Computed values

We ran HSE06-D3(BJ)//r²SCAN+rVV10 with a ωB97M-V cluster correction on the reaction O-SiCl3* + OH → O-SiCl2(OH)* + Cl (ligand's substitution by a radical; following O-H* + SiCl4 → O-SiCl3* + HCl; the grafted Si is bonded to one O of the surface) on α-cristobalite SiO2(101) with 4.9 single silanols per nm² (1.63 nm² cell) (remark: not checked against measurements) and found that its adsorption energy before reaction (negative if bound) is -0.08 eV, its reaction energy (from the separated reactants to the separated products) is -0.95 eV, its reaction energy (from the separated reactants to the adsorbed products, before desorption) is -1.24 eV and its desorption energy of the gaseous product is 0.30 eV.